gaseous Ru(Me-amd)2(CO)2 (Me-amd: N,N'-dimethylacetamidinate) was studied in PBE0-D3(BJ), where its shortest Ru-N distance from centre to ligand equals 2.080 Å, its longest center-to-ligand Ru-N distance equals 2.122 Å, its ruthenium-carbon bond length (central atom to ligand atom) equals 1.858 Å, its IAO charge on the central Ru equals 0.82 e and its net Bader charge on the Ru center equals 1.23 e.

Within PBE0-D3(BJ), gaseous Ru(nacnac)2 (nacnac: N,N'-dimethyl-2,4-pentanediiminato) (remark: a ground state's spin is unsure) is found to have a shortest Ru-N distance, centre to ligand of 1.967 Å, a d_max(Ru-N), center to ligand of 1.982 Å, an intrinsic atomic orbital charge on the central Ru of 0.67 e and a q_Bader(Ru), central atom of 1.02 e.